Calculated properties

1. α-cristobalite SiO2(101) with 4.9 single silanols per nm², band of the umbrella of CH3 bonded to N (2 modes per cell) at the reacting site after the step O-H* + Mo(NtBu)2(NMe2)2 → O-Mo(NtBu)2(NMe2)* + HNMe2, 1.6 nm² cell: rev-vdW-DF2 (remark: not checked against measurements; the product may have lower forms) I$_{IR}$ per cell (E ⊥ surface) 0.6 km/mol
2. Si(110) with adsorbed H covering the rest of the surface, band of the symmetric B-H stretch of BH2 bonded to Si (one mode per cell) at the reacting site after the step BH3(g) → BH2* + H* (at two bonded surface atoms (bare Si and bare Si)), 1.3 nm² surface cell: rev-vdW-DF2 (remark: not checked against measurements; the product may have lower forms) I$_{IR}$ per cell (E ⊥ surface) 31 km/mol